r²SCAN on HSE06 geometries run on β-Si3N4 [P63/m], B on Si's site next to a vacancy of N, charge -1, spin 1/2, on the N site with 3 Si at a mean 1.73 Å, about Cs symmetry (remark: this charge is never the stable one) finished: net spin magnetization summed over all B sites = 0.01 electrons, net spin magnetization summed over all N sites = 0.28 electrons, net spin magnetization summed over all Si sites = 0.71 electrons
DD-PBE0 on HSE06 geometries run on quartz (O2Si) [No. 154], C_{O}-B_{Si}, 0 charge state, S = 1/2, symmetry close to C1 finished: net spin magnetization summed over all B sites = 0.01 electrons, net spin magnetization summed over all C sites = 0.76 electrons, net spin magnetization summed over all O sites = 0.19 electrons, net spin magnetization summed over all Si sites = 0.04 electrons
r²SCAN on HSE06 geometries run on monoclinic HfO2 [No. 14], point defect B_{i}, -2 charge state, S = 1/2, symmetry close to C1 (remark: this charge is never the stable one) finished: net spin magnetization summed over all B sites = 0.44 electrons, net spin magnetization summed over all Hf sites = 0.26 electrons, net spin magnetization summed over all O sites = 0.30 electrons
DD-PBE0 on HSE06 geometries run on c-BN, point defect V_{B}, charge state 0, total spin 3/2, approximate point group Td (-43m) finished: net spin magnetization summed over all B sites = -0.04 electrons, net spin magnetization summed over all N sites = 3.04 electrons
r²SCAN on HSE06 geometries run on Si, V_{Si}-B_{Si}, net charge -1, S = 1 spin state, roughly trigonal (C_3v) finished: net spin magnetization summed over all B sites = 0.00 electrons, net spin magnetization summed over all Si sites = 2.00 electrons
DD-PBE0 on HSE06 geometries run on zinc-blende CSi, point defect B_{C}, polytype: 3C, defect charge: 0, total spin: 1/2, approx. defect point group: C1 finished: net spin magnetization summed over all B sites = 0.31 electrons, net spin magnetization summed over all C sites = 0.48 electrons, net spin magnetization summed over all Si sites = 0.21 electrons
r²SCAN on HSE06 geometries run on Si2N2O [Cmc21], B on Si's site next to a vacancy of N, charge -1, spin 1/2, about C1 symmetry (remark: this charge is never the stable one) finished: net spin magnetization summed over all B sites = 0.29 electrons, net spin magnetization summed over all N sites = 0.16 electrons, net spin magnetization summed over all O sites = 0.09 electrons, net spin magnetization summed over all Si sites = 0.46 electrons
PBEsol on HSE06 geometries run on GaN, N_{i}-B_{Ga}, q = +1, S = 1, approx. Cs point group finished: net spin magnetization summed over all B sites = 0.06 electrons, net spin magnetization summed over all Ga sites = 0.16 electrons, net spin magnetization summed over all N sites = 1.78 electrons
DD-PBE0 on HSE06 geometries run on MgO, point defect B_{Mg}, S = 1/2 center, net charge 0, symmetry ~C3v finished: net spin magnetization summed over all B sites = 0.68 electrons, net spin magnetization summed over all Mg sites = 0.04 electrons, net spin magnetization summed over all O sites = 0.28 electrons
HSE run on zircon-type HfO4Si, point defect B_{Si}, charge +1, spin 1, about C2v symmetry (remark: a lower, rearranged state exists) finished: net spin magnetization summed over all B sites = -0.03 electrons, net spin magnetization summed over all Hf sites = -0.03 electrons, net spin magnetization summed over all O sites = 2.06 electrons, net spin magnetization summed over all Si sites = 0.00 electrons
PBEsol on HSE06 geometries run on zinc-blende Si0.5Ge0.5 [No. 216], V_{Si}-B_{Si}, ordered alloy, charge state 0, S = 1/2, approximately Cs symmetry finished: net spin magnetization summed over all B sites = 0.01 electrons, net spin magnetization summed over all Ge sites = 0.63 electrons, net spin magnetization summed over all Si sites = 0.36 electrons